Computed values

| Formula | Space group | Method | Remark | Formation enthalpy [eV atom⁻¹] |
|---|---|---|---|---|
| orthorhombic InAlPBi | Pmm2 | DFT-r2SCAN | - | -0.2 |
| ZrRuN | Pmn21 | DFT-PBE | - | -0.6 |
| orthorhombic CaVAsBr | Pmm2 | DFT-PBEsol | - | -0.6 |
| monoclinic HfTi2O6 | C2 | DFT-PBE | - | -3.1 |
| tetragonal Zn6SnSe7 | I4/mmm | PET-OMat-S (machine-learned potential) | - | -0.4 |
| monoclinic Pt2SSeTe2 | Pm | optB88-vdW | - | -0.4 |
| tetragonal CsSnClBr2 | P4/mmm | MACE-MPA-0+D3(BJ) (machine-learned potential) | - | -1.6 |
| hexagonal Ru4SiPd | P-6m2 | PET-OMat-S (machine-learned potential) | - | 0.2 |
| orthorhombic W2MoSi6 | C222 | DFT-r2SCAN | - | -0.3 |
| monoclinic MnPtGeSi | P2_1 | DFT-r2SCAN | doubtful: it includes the strain energy of another functional's geometry | -0.2 |
| tetragonal Pt6GaAs | P4/mmm | DFT-r2SCAN | - | -0.2 |
| orthorhombic Tm3Ni6Sn5 | Immm | DFT-PBE | - | -0.5 |
| tetragonal TbFe10Ge2 | P4/nmm | DFT-PBE | - | -0.1 |
| trigonal CdMnS2 | P-3m1 | DFT-r2SCAN | not the ground state | -0.9 |
| zircon-type BNbO4 | - | DFT-PBEsol | - | -2.7 |
| Ta2WMoSe8 | Pmm2 | DFT (LDA) | - | -0.7 |
| rhombohedral GaAl6As7 | R3m | DFT-PBEsol | doubtful: it includes the strain energy of another functional's geometry | -0.4 |
| Pd5CoGe3 | Amm2 | WC | - | -0.4 |
| hexagonal TaNbN2 | P-6 | DFT-PBE | - | -1.2 |
| rhombohedral SnGeSi8C10 | R3m | DFT-PBEsol | - | 0.0 |
| InGaNSb | Pmm2 | SevenNet-0 (machine-learned potential) | doubtful: it relaxed to a cell whose proportions differ from the given one's by over 8% | 0.1 |
| tetragonal Ba2TiSnO6 | P4mm | DFT-PBE | - | -2.6 |
| rhombohedral Ge9Si | R3m | PET-MAD-S 1.6 (machine-learned potential) | - | 0.0 |
| trigonal GaVCSn | P3m1 | DFT-PBE | doubtful | 0.4 |